Computed values

## layered perovskite distrontium ruthenate, Re replacing Ru, on 1 of 5 sublattice sites
DFT (r2SCAN) results
remark: doubtful: the cells may be in different spin or electronic states, so their differences needn't come from the stated change
electronic density of states near the Fermi level (within about 0.4 eV): 0.202 states/eV per atom
total spin magnetic moment of the cell: 5 μ_B

## VCuAl (No. 129), (001) slab, 8.4 Å thin film
DFT (PBEsol) results
specific surface energy: 1.9 J m-2

## K2PbCr2O8 (No. 166), neutral Pb self-interstitial, 26-site supercell, all Δμ = 0 relative to the elemental phases
DFT (r2SCAN) results
remark: doubtful
E_form: 4.7 eV

## Nb2Co3Sn (P63/mmc), (10-10) surface, 8.6 Å film
hybrid DFT (HSE06) results
remark: doubtful: it includes the strain energy of another functional's geometry
specific surface energy: 2.5 J m-2